First-principles data

Compound  Space group  Case  Method  Remark  Result
AlSn3C3N  Pm  -  SevenNet-0 (machine-learned potential)  -  Debye temperature (elastic) 475.8 K
In3AlNP3  Cm  +3.6% shear strain between [001] and [010]  HSE06 hybrid DFT  -  calculated energy gap 0.16 eV
Ru₅Ge  P2/m, #10  +2% [010] uniaxial strain  DFT (PBEsol)  doubtful: it relaxed to a cell whose proportions differ from the given one's by over 8%  volume per atom 13.7 Å^3/atom
BaSrGa  F4̄3m, #216  -  HISS  -  bulk modulus 19 GPa